Computed values

gaseous SiMe3F, name: fluorotrimethylsilane / r2SCAN-D4//ωB97X-D3(BJ) (remark: not checked against measurements) / vertical ionization energy 10.39 eV / ionization energy (adiabatic) 9.56 eV
cubic zinc-blende AlN with Hf substituted on 6.25% of the cation sites and 2.08% of the cation sites left vacant for charge compensation, σ = 0, single SQS configuration, Al44Hf3N48 / PBEsol (remark: not checked against measurements) / lattice parameter a 4.414 angstrom
polar orthorhombic (Pca21) Hf0.5Zr0.5O2 with Er on 12.5% of the cation sites and compensating vacancies on 3.12% of the O sites, stress-free, one quasi-random Hf14Zr14Er4O62 cell, single domain, axis 1 the long one and 3 along the polarization as counted from fluorite / PBEsol (remark: not checked against measurements) / piezoelectric charge coefficient (d31) 3.2 pm/V / piezoelectric charge coefficient (d32) -3.5 pm/V / piezoelectric charge coefficient (d15) 4.5 pm/V / piezoelectric charge coefficient (d24) 11.5 pm/V
single gas-phase pair of neutral P and Zr atoms, head-on impact, CM-frame energies, lowest electronic state obtained / scalar-relativistic ωB97M-V (remark: not checked against measurements) / internuclear separation at closest approach for E = 1000 eV 0.525 angstrom / internuclear separation at closest approach for E = 3000 eV 0.3517 angstrom
bare (-111) surface of monoclinic ZrO2, reaction Zr* + SiF4(g) → [1 Si in Zr's place]* + ZrF4(g) at a top Zr atom (originally bonded to 6 O), in-plane supercell area: 1.33 nm2 / RPBE//r2SCAN+rVV10 (remark: not checked against measurements) / conversion energy ΔE_conv 1.26 eV
the aqueous cleavage of the Si-O bond of Si((CH2)3NH2)(OH)2-OSiH3 (a cluster model of a low-k film or a silane's monolayer) by water, 3 further explicit waters, in pure water, associative path / ωB97M-V/C-PCM//B3LYP-D4 (remark: this method missed its lab check) / Gibbs free energy of the reactant complex relative to the separated reactants at 25 °C 12.5 kJ/mol / free energy of the Si–O bond-forming transition state TS1 relative to the isolated reactants at 25 °C 63.3 kJ/mol / ΔG of the first intermediate (adduct) vs. separated reactants at 25 °C 61.9 kJ/mol / Gibbs free energy change from the separated reactants to the second intermediate, an adduct, at 25 °C 52.7 kJ/mol / free energy at 25 °C of the third activated complex (cleavage of the Si-O bond) with the separated reactants taken as zero 63.0 kJ/mol / Gibbs free energy change from the separated reactants to the product complex at 25 °C 19.2 kJ/mol
Al(CH3CH(CH2)CH3)2 adsorbed on Al-terminated θ-CuAl2(001) / rev-vdW-DF2 (remark: this method missed its lab check) / E_f [reference phases: Al(s), CH4(g), H2(g)] 4.29 eV
unimolecular decomposition of C2HF(g) to C2F(g) and H(g), parent molecule: fluoroacetylene / B2GP-PLYP-D3(BJ)//ωB97X-D3(BJ) (remark: not checked against measurements) / bond dissociation energy (BDE) at 0 K 5.75 eV
Al0.75Sc0.25N:As (wurtzite, 8.33% of anion sites substituted), σ = 0, single SQS configuration, Al36Sc12N44As4 / r2SCAN+rVV10 / Q_Bader(Al), mean 2.48 e / Q_Bader(Sc), mean 1.87 e / Q_Bader(N), mean -2.35 e / Q_Bader(As), mean -2.07 e
CaNi2Si2 (space group I4/mmm), (110) top surface, current along [1-11], single crystal with fully diffuse surfaces / r2SCAN + a Boltzmann size-effect model (remark: not checked against measurements; its bulk resistivity comes from a calculation that missed its lab check) / film resistivity ρ at t = 5 nm, T = 295 K 19.5 micro-ohm cm / film resistivity ρ at t = 10 nm, T = 295 K 16.1 micro-ohm cm / film resistivity ρ at t = 20 nm, T = 295 K 14.1 micro-ohm cm
cleavage of the Si–O bond by NH3 in water for the Si(OH)F2-OSiH3 cluster model of SiO2, 3 extra explicit H2O, [etchant] = 1 M, associative pathway / DLPNO-CCSD(T)/CBS//B3LYP-D4 plus ωB97M-V/SMD solvation (remark: this method missed its lab check) / Gibbs free energy of the reactant complex relative to the separated reactants at 25 °C 1.4 kJ/mol / free energy of the Si–N bond-forming transition state TS1 relative to the isolated reactants at 25 °C 38.3 kJ/mol / ΔG of the first intermediate (adduct) vs. separated reactants at 25 °C 12.0 kJ/mol / Gibbs free energy change ΔG on going from the separated reactants to the second TS (Si–O bond formation) at 25 °C 47.9 kJ/mol / Gibbs free energy change from the separated reactants to the second intermediate, an adduct, at 25 °C 36.2 kJ/mol / Gibbs free energy of TS3 (3 H transfers) relative to the separated reactants at 25 °C 74.6 kJ/mol
Si0.5Ge0.5(100)-(2×1), with one H on each dimer atom, band of the Si-Si stretch of Si bonded to three C and Si (mixed with the motion of the slab's own bonds; one mode per cell) at the reacting site after the step Si-H* + SiMe3(NMe2) → Si-SiMe3* + HNMe2, 1.2 nm² cell / rev-vdW-DF2 (remark: not checked against measurements; one random arrangement of the alloy; the product may have lower forms) / surface-normal component of the infrared intensity per cell 0.1 km/mol
β-silicon nitride (space group P63/m), Se_N, charge +1, on the N site with 3 Si at 1.73 to 1.74 Å, atom: N with 4 Si at 1.81 to 2.13 Å, 4.4 Å from the defect / HSE06 ΔSCF on r2SCAN geometries (remark: such values missed their lab check) / ΔEB(N 1s) relative to the same site in the perfect lattice 1.39 eV / N 1s core-level shift with respect to the site-averaged pristine bulk value 1.49 eV
orthorhombic K4P3 (space group Cmcm), r2SCAN-relaxed structure, a < b < c / r2SCAN (remark: without dispersion, so weakly bound layers or chains may lie too far apart) / ρ₀λ product along a (constant mean free path approximation) 29.2 ×10⁻¹⁶ Ω m² / ρ₀λ product along b (constant mean free path approximation) 1080 ×10⁻¹⁶ Ω m² / product of bulk resistivity and electron mean free path for current along c, with constant mean free path 227 ×10⁻¹⁶ Ω m² / resistivity × mean free path (constant MFP, based on direction-averaged conductivity) 75.7 ×10⁻¹⁶ Ω m²
α-Al2O3 (space group R-3c), Fe on Al's site, net spin 3 μB at charge +2 and 2 μB at charge +1 / r2SCAN (remark: such energies were too low in their lab check) / vertical optical emission energy, conduction band to defect, charge +2 before capture 5.89 eV / vertical hole photoionization energy of the defect in charge state +2 1.26 eV
S-site-doped 2H-WS2 (P63/mmc) with an atomic ratio As/(S + As) of 1.56% (5.7×10²⁰ cm⁻³), bulk layered material, ordered neutral dopants, lattice constants fixed at pristine r2SCAN+rVV10 values, SOC neglected / r2SCAN on r2SCAN+rVV10 geometries (remark: the same calculation in HSE06 missed its lab check) / free-hole optical mass m_opt 0.800 m0 / unscreened plasma energy ħω_p 0.995 eV